First-principles data

## C₁₂H₈BrFO in Cc, No. 9
r²SCAN+rVV10 results
bulk over shear modulus: 3.71
longitudinal sound speed: 2.99 km/s
transverse sound speed: 1.33 km/s
mean sound speed: 1.50 km/s
Debye temperature: 203 K
minimum lattice thermal conductivity: 0.65 W/(m K)

## Zr3NbSb in C2/m
r²SCAN results
permittivity at 633 nm (ε1): 0.52
permittivity at 633 nm (ε2): 27

## CuRh₂Ta in Fm3̄m, No. 225
r²SCAN results
remark: metallic, and in good metals electrons carry most of the heat
bulk over shear modulus: 3.94
longitudinal sound speed: 5.01 km/s
transverse sound speed: 2.18 km/s
mean sound speed: 2.46 km/s
Debye temperature: 303 K
minimum lattice thermal conductivity: 0.89 W/(m K)

## TaSr₂Na₃O₆ in C2/m, No. 12
r²SCAN shifted to the HSE06 gap results
refractive index at 589 nm (nearly perpendicular to the ab plane): 1.81
refractive index at 589 nm (at 6° from a): 1.86
refractive index at 589 nm (along b): 1.86

## Pb₆Sb₂AsI₃ in C2/m, No. 12
r²SCAN+rVV10 results
quadrupole coupling size (As): 15.6 MHz
highest NQR line (As): 7.81 MHz

## C₉H₆O in P2₁2₁2₁, No. 19
r²SCAN results
r2SCAN gap without the coupling: 2.55 eV

## rubidium scandium double tungstate (RbScW₂O₈) in P3̄m1, No. 164
r²SCAN results
distance to the next valence band: 0.00 eV

## C₁₂H₁₀Br₄ in P1̄, No. 2
r²SCAN+rVV10 shifted to the HSE06 gap results
onset of direct absorption at 1 per μm: 4.57 eV
calculated onset above band gap: 0.10 eV
onset of direct absorption at 10 per μm: 4.82 eV
direct absorption at 589 nm: 0.00 per μm
efficiency of an ideal solar cell 0.5 μm thick by direct absorption: 0.0 %

## FeCo6Pt in C2/m
r²SCAN results
resistivity times mean free path along worst axis: 9.18 ×10⁻¹⁶ Ω m²
spin polarisation of current: 57 %

## NiCo₅ in P6̄2m, No. 189
r²SCAN results
unscreened plasma energy of free electrons: 6.67 eV
least unscreened plasma energy over polarisations: 6.61 eV
plasmonic quality −ε1/ε2 at 633 nm: 0.22
sunlight absorbed by an opaque piece: 31 %
daylight through a 10 nm film: 11 %
width of hyperbolic range: 0.00 eV

## Rb2Sn2(NH3) in P21/c
r²SCAN+rVV10 results
energy above hull: 0.0 meV/atom
cohesive energy: 2.94 eV/atom
density: 3.66 g/cm³
formation energy with spin-orbit coupling: -0.387 eV/atom

## Sn₂Au₁₅Ba₂ in R3̄m, No. 166
r²SCAN results
states at the Fermi level: 0.31 per eV per atom